PBEsol+SOC run on tetragonal Ca2 Po1 Te1 in P4/mmm finished: formation energy referenced to the Fm-3m phases of CaPo and CaTe = 7.362 meV atom⁻¹